DFT results

When Sb substituting for Ta in a sheet of TaS2 (1 in 12) is calculated with PBE, the electronic density of states near the Fermi level (within about 0.4 eV) is 0.405 states/eV per atom. We ran LDA on the neutral titanium self-interstitial in tetragonal TiSb$_2$ (space group I4/mcm) (24-atom cell) and found that its electronic density of states near the Fermi level (within about 0.4 eV) is 0.616 states/eV per atom. When tetragonal ordered HfVGe$_{0.5}$Si$_{0.5}$ (space group P4mm) is calculated with PBEsol, the electronic density of states near the Fermi level (within about 0.4 eV) is 0.463 states/eV per atom. We ran PBEsol on orthorhombic Ni$_3$Co$_3$Fe$_2$ (space group Pmmm) and found that its electronic density of states near the Fermi level (within about 0.4 eV) is 0.888 states/eV per atom, its near-E$_F$ spin polarization is -41.87 % and its largest single-site spin moment (m$_{max}$) is 2.652 Bohr magnetons. When Sb substituting for Sn in alpha-SnO (space group P4/nmm) (25% Sb) is calculated with PBEsol, the electronic density of states near the Fermi level (within about 0.4 eV) is 0.200 states/eV per atom. When trigonal W$_5$TaN$_6$ (space group P3m1) is calculated with r2SCAN, the electronic density of states near the Fermi level (within about 0.4 eV) is 0.653 states/eV per atom. When GaAlNP (space group Pmm2) is calculated with AM05, the electronic density of states near the Fermi level (within about 0.4 eV) is 0.057 states/eV per atom. When Nb3CN2 (space group P6322) is calculated with WC, the electronic density of states near the Fermi level (within about 0.4 eV) is 0.342 states/eV per atom.